Computed values

We ran HSE06-D3(BJ)//r²SCAN+rVV10 on the reaction O-SnMe(NMe2)2* + O3 → O-Sn(NMe2)2(OOOMe)* (oxidant's insertion; following O-H* + SnMe(NMe2)3 → O-SnMe(NMe2)2* + HNMe2; the grafted Sn is bonded to one O of the surface) on hydroxylated α-cristobalite SiO2(101) with 4.9 single silanols per nm² (slab model with a 1.63 nm² lateral cell) (remark: not checked against measurements; a spin crossing wasn't calculated; a structure isn't fully relaxed; its electronic state is in doubt; one determinant describes ozone poorly) and found that its transition-state energy (relative to the separated reactants) is 0.44 eV and its reverse barrier is 2.77 eV.